HfZr4C2N3 (C2/m), neutral Zr vacancy (site 2 of 2), 30-atom cell, from the pure elements
functional: PET-OMat-S (machine-learned potential)
formation energy: 5.6 eV

HfZr2AlC4 (Pmmm, #47), niobium substituting for zirconium, 25% Nb
functional: DFT-PBEsol
density of states within about 0.4 eV of the Fermi level: 0.287 states/eV per atom

ZrO2 (P42/nmc), (100) surface, 5.4 Å film
functional: PBE0@PBE
electron affinity: 1.1 eV
experiment: ZrO2 (phase not stated): electron affinity 2.5 eV

WSiC2 (P3m1, #156), neutral interstitial copper atom, 36-atom cell
functional: DFT-PBEsol
density of states within about 0.4 eV of the Fermi level: 0.313 states/eV per atom